DFT results

InGa2 (Fd-3m), on the lattice of MgGa2 by r²SCAN+D3(BJ) → density of electronic states g(E) within roughly 0.2 eV on either side of the Fermi level 0.364 states/eV per atom
rhombohedral In5N4 (R-3m, no. 166) by rVV10 → density of electronic states g(E) within roughly 0.2 eV on either side of the Fermi level 0.091 states/eV per atom
MgY3C (Pm-3m), +1% uniaxial strain along [110] by r²SCAN → density of electronic states g(E) within roughly 0.2 eV on either side of the Fermi level 1.228 states/eV per atom, strain energy 0.743 meV atom⁻¹, tension-positive uniaxial stress 0.991 GPa
SnSi3 (Pmma), -2% uniaxial strain along [001] by optB86b-vdW → density of electronic states g(E) within roughly 0.2 eV on either side of the Fermi level 0.110 states/eV per atom
trigonal CMo2 (P-3m1, no. 164), under biaxial strain of +0.75% in the (10-10) plane by r²SCAN → density of electronic states g(E) within roughly 0.2 eV on either side of the Fermi level 0.478 states/eV per atom, average electron speed at the Fermi level 6.389 10⁵ m/s, strain energy 2.489 meV atom⁻¹, mean in-plane stress σ∥ (positive = tensile) 4.194 GPa
orthorhombic TiSi (titanium monosilicide) (Cmcm, no. 63) by rev-vdW-DF2 → density of electronic states g(E) within roughly 0.2 eV on either side of the Fermi level 0.380 states/eV per atom, average electron speed at the Fermi level 3.254 10⁵ m/s
A15 niobium-germanium (Pm-3n, no. 223) by OFR2 → density of electronic states g(E) within roughly 0.2 eV on either side of the Fermi level 1.412 states/eV per atom
Ta2AuZn (P4/mmm) by rVV10 → density of electronic states g(E) within roughly 0.2 eV on either side of the Fermi level 0.598 states/eV per atom, average electron speed at the Fermi level 5.204 10⁵ m/s
PtGe2 (Pnnm), +1.2% uniaxial strain along [001] by r²SCAN → density of electronic states g(E) within roughly 0.2 eV on either side of the Fermi level 0.377 states/eV per atom, strain energy 0.720 meV atom⁻¹, tension-positive uniaxial stress 0.722 GPa
orthorhombic Sn2Ti (Fddd, no. 70) by AM05 → density of electronic states g(E) within roughly 0.2 eV on either side of the Fermi level 0.448 states/eV per atom
tetragonal Ga2AgCa3 (P4/mmm, no. 123) by GGA-PBEsol → density of electronic states g(E) within roughly 0.2 eV on either side of the Fermi level 0.478 states/eV per atom, Drude plasma energy ħω_p averaged over directions 5.523 eV, Drude plasma frequency for light polarized in the basal plane 5.825 eV, bare c-axis plasma frequency ωp,c 4.862 eV, orientationally averaged ρλ figure of merit 12.71 10⁻¹⁶ Ω m², in-plane ρ0 × λ (⊥ c) 11.16 10⁻¹⁶ Ω m²
cubic SnCo2Mn (Fm-3m, no. 225), under biaxial strain of +3% in the (001) plane by GGA-PBEsol → density of electronic states g(E) within roughly 0.2 eV on either side of the Fermi level 0.362 states/eV per atom, average electron speed at the Fermi level 4.950 10⁵ m/s, spin polarization near the Fermi level 74.27 %, max. atomic spin moment ms 3.188 μ_B, strain energy 16.07 meV atom⁻¹, mean in-plane stress σ∥ (positive = tensile) 6.767 GPa [experimental value: unstrained SnCo2Mn (L2_1, Fm-3m): ordered moment = 3.6 μB (for Mn)]
tetragonal RhRuLa2Ge2 (P-4m2, no. 115) by GGA-PBEsol → density of electronic states g(E) within roughly 0.2 eV on either side of the Fermi level 0.482 states/eV per atom, GH 39.77 GPa, polycrystalline Young's modulus (Hill) 102.3 GPa, stiffness matrix element C11 167.1 GPa, stiffness matrix element C12 70.21 GPa, stiffness matrix element C13 44.51 GPa
NbTiMoS6 (P3m1) by LDA+SOC → density of electronic states g(E) within roughly 0.2 eV on either side of the Fermi level 0.505 states/eV per atom
PtTe (R-3m), +0.8% biaxial strain in the (0001) plane by r²SCAN+D3(BJ) → density of electronic states g(E) within roughly 0.2 eV on either side of the Fermi level 0.446 states/eV per atom, average electron speed at the Fermi level 8.254 10⁵ m/s, strain energy 1.517 meV atom⁻¹, mean in-plane stress σ∥ (positive = tensile) 1.273 GPa
cubic SnInPd6 (Fm-3m, no. 225) by GGA-PBEsol → density of electronic states g(E) within roughly 0.2 eV on either side of the Fermi level 0.632 states/eV per atom, GH 53.25 GPa, polycrystalline Young's modulus (Hill) 145.2 GPa, stiffness matrix element C11 215.3 GPa, stiffness matrix element C12 157.0 GPa, stiffness matrix element C44 79.68 GPa
InBiO2 (P63/mmc), -3.6% biaxial strain in the (11-20) plane, other dimensions held by r²SCAN+SOC → density of electronic states g(E) within roughly 0.2 eV on either side of the Fermi level 0.149 states/eV per atom, strain energy 44.51 meV atom⁻¹, mean in-plane stress σ∥ (positive = tensile) -12.90 GPa
Pt5AuIn2 (I4/mmm) by r²SCAN+SOC (remark: doubtful: the average over energy may be far from the value at the Fermi level itself, and can even change the other way) → density of electronic states g(E) within roughly 0.2 eV on either side of the Fermi level 0.485 states/eV per atom
orthorhombic ScCa2C3 (Immm, no. 71) by MS1 → density of electronic states g(E) within roughly 0.2 eV on either side of the Fermi level 0.316 states/eV per atom
Nb4CN3 (Pmm2) by PBEsol+SOC → density of electronic states g(E) within roughly 0.2 eV on either side of the Fermi level 0.401 states/eV per atom
tetragonal Zn2NiSc3 (P4/mmm, no. 123) by MGGAC → density of electronic states g(E) within roughly 0.2 eV on either side of the Fermi level 0.663 states/eV per atom
tetragonal AlZr2 (I4/mcm, no. 140) by r²SCAN → density of electronic states g(E) within roughly 0.2 eV on either side of the Fermi level 1.043 states/eV per atom
rhombohedral Cu3Mg2Sb (R-3m, no. 166) by r²SCAN-L → density of electronic states g(E) within roughly 0.2 eV on either side of the Fermi level 0.269 states/eV per atom
Mo2AlRh (Cmmm), on the lattice of Mo2IrRh by LDA (VWN) → density of electronic states g(E) within roughly 0.2 eV on either side of the Fermi level 0.802 states/eV per atom, average electron speed at the Fermi level 3.579 10⁵ m/s
hexagonal SnRh3 (P6_3/mmc, no. 194), fixed Ni3Sn cell by r²SCAN (remark: doubtful) → density of electronic states g(E) within roughly 0.2 eV on either side of the Fermi level 0.664 states/eV per atom
tetragonal InTa3 (P4/mmm, no. 123) by rev-vdW-DF2 → density of electronic states g(E) within roughly 0.2 eV on either side of the Fermi level 0.556 states/eV per atom, average electron speed at the Fermi level 3.649 10⁵ m/s, GH 76.10 GPa, polycrystalline Young's modulus (Hill) 196.8 GPa, stiffness matrix element C11 239.3 GPa, stiffness matrix element C12 140.1 GPa
monoclinic AuAs (P2_1/m, no. 11) by WC → density of electronic states g(E) within roughly 0.2 eV on either side of the Fermi level 0.429 states/eV per atom, average electron speed at the Fermi level 10.07 10⁵ m/s
tetragonal InLaO (P4/nmm, no. 129) by r²SCAN+rVV10 (remark: doubtful) → density of electronic states g(E) within roughly 0.2 eV on either side of the Fermi level 0.435 states/eV per atom
Zr2Nb2CO3 (Cmmm), on the lattice of Zr2Nb2CN3 by r²SCAN → density of electronic states g(E) within roughly 0.2 eV on either side of the Fermi level 0.437 states/eV per atom
orthorhombic InPdSb (Fmmm, no. 69) by vdW-DF-C09 → density of electronic states g(E) within roughly 0.2 eV on either side of the Fermi level 0.365 states/eV per atom
hexagonal MoP (molybdenum phosphide) (P6_3/mmc, no. 194) by HSE → density of electronic states g(E) within roughly 0.2 eV on either side of the Fermi level 0.325 states/eV per atom, average electron speed at the Fermi level 7.795 10⁵ m/s
orthorhombic ordered CaMgAu2Al0.5Ga0.5 (C222, no. 21) by GGA-PBEsol (remark: doubtful) → density of electronic states g(E) within roughly 0.2 eV on either side of the Fermi level 0.426 states/eV per atom